First-principles data

Ga₅AlAs₆ [R3, rhombohedral], neutral vacancy on the arsenic sublattice (site 4 of 4), relative to the pure elements, supercell of 48 atoms; DFT (PBEsol) (remark: doubtful: it includes the strain energy of another functional's geometry); defect formation energy: 3.32 eV